| Crystal | System | Theory | Remark | Length of the shortest oxygen–indium bond [angstrom] | Length of the longest oxygen–indium bond [angstrom] | O–Si bond length to the adsorbate [angstrom] |
|---|---|---|---|---|---|---|
| bare (111) surface of cubic bixbyite In2O3 | surface O atom (bonded to 2 In, and to Si of the adsorbate; 0.2 Å above the adsorbate-free surface's top heavy atom) beside reacted SiCl4 (split into Cl3Si (on O) and Cl (on In)), coverage 0.56 per nm² | r2SCAN+rVV10 | other products may be lower | 2.35 | 2.36 | 1.60 |